Ni adatom on Al/Ni-terminated D513 Ni2Al3(11-20), ideal bulk-truncated surface by r2SCAN meta-GGA (remark: not checked against measurements; uses lower magnetic states in which it wasn't relaxed; this ideal face wouldn't be stable in equilibrium) → Vineyard pre-exponential factor of the jump rate across [001] 15 THz, magnitude of the imaginary phonon frequency at the diffusion saddle point, across [001] 2.6 THz
adsorbed Si atom on Si/Ti-terminated TiSi(010) (FeB structure), ideal bulk-truncated surface by r2SCAN meta-GGA (remark: not checked against measurements; this ideal face wouldn't be stable in equilibrium) → Vineyard attempt frequency along [001] 21 THz, unstable-mode frequency at the saddle point, [001] hop (magnitude) 3.8 THz